Calculated properties

- Sn₂CuPd (space group No. 164): r²SCAN NN Pd–Cu separation 2.66 angstrom, NN Cu–Sn separation 2.69 angstrom
- Li3NbSe4 (space group Pmn21): r2SCAN+rVV10 NN Nb–Se separation 2.40 angstrom, NN Li–Se separation 2.55 angstrom
- Hf2Co3Ni (space group R-3m): r²SCAN d_NN(Co–Co) 2.40 angstrom, NN Co–Ni separation 2.48 angstrom, NN Hf–Co separation 2.82 angstrom
- PbLiBrF₂ (space group No. 63): r²SCAN NN Li–F separation 1.93 angstrom, NN Pb–F separation 2.48 angstrom, NN Pb–Br separation 3.21 angstrom
- Ni₅V₃ (space group No. 65): r²SCAN NN V–Ni separation 2.47 angstrom, d_NN(Ni–Ni) 2.50 angstrom
- AlGaCa₄ (space group No. 216): r²SCAN d_NN(Al–Al) 2.82 angstrom, NN Ca–Ga separation 2.97 angstrom, d_NN(Ca–Ca) 3.58 angstrom
- SnIn₂Mg₅ (space group No. 139): r²SCAN NN Mg–In separation 3.12 angstrom, d_NN(Mg–Mg) 3.16 angstrom, NN Mg–Sn separation 3.16 angstrom
- Cu₄Se₅S (space group No. 59): r²SCAN NN Cu–S separation 2.23 angstrom, d_NN(Se–Se) 2.36 angstrom, NN Cu–Se separation 2.37 angstrom
- In₃Ag₄Sr₂ (space group No. 64): r²SCAN NN Ag–In separation 2.85 angstrom, NN Sr–Ag separation 3.24 angstrom
- In₃Ag₂ (space group No. 164): r²SCAN NN Ag–In separation 2.87 angstrom
- Ba2Bi2CuZnF14 (space group C2/c): r²SCAN NN Cu–F separation 1.90 angstrom, NN Zn–F separation 1.92 angstrom, NN Bi–F separation 2.20 angstrom, NN Ba–F separation 2.64 angstrom
- Li3NdEr2Se6 (space group C2/m): r²SCAN NN Li–Se separation 2.77 angstrom, NN Er–Se separation 2.84 angstrom, NN Nd–Se separation 2.93 angstrom
- GaPd₁₂Cr₃ (space group No. 123): r²SCAN NN Pd–Ga separation 2.73 angstrom, d_NN(Pd–Pd) 2.73 angstrom, NN Cr–Pd separation 2.75 angstrom
- Os₃Ba₂KO₁₂ (space group No. 166): r²SCAN NN Os–O separation 1.78 angstrom, NN Ba–O separation 2.66 angstrom, NN K–O separation 2.78 angstrom
- MnBi₂YO₆ (space group No. 1): r2SCAN+U NN Mn–O separation 1.92 angstrom, NN Bi–O separation 2.17 angstrom, NN Y–O separation 2.17 angstrom
- Cs2RbGe2Cl7 (space group C2/m): r2SCAN+rVV10 NN Ge–Cl separation 2.39 angstrom, NN Cs–Cl separation 3.42 angstrom, NN Rb–Cl separation 3.60 angstrom